Simulation summary

| crystal | space group | method | remark | theoretical gap between occupied and unoccupied bands at the sampled k-points (may overestimate the band gap, reported as 0 below 0.1 eV) [eV] |
|---|---|---|---|---|
| ordered Mg0.25Zn0.75Fe2O4 | No. 115 | DFT (r2SCAN) | - | 1.04 |
| Ho2Co6As5 | I4/mmm | DFT-PBE | 4f levels left out | 0.00 |
| NaSnVO4 | Pmc21 | DFT (r2SCAN) | - | 1.03 |
| Ga6Ni9YEu2 | No. 191 | PBE+U | - | 0.00 |